[LAK] Cd3S2Te (No. 12) (remark: doubtful: it includes the strain energy of another functional's geometry): enthalpy of formation = -0.61 eV atom⁻¹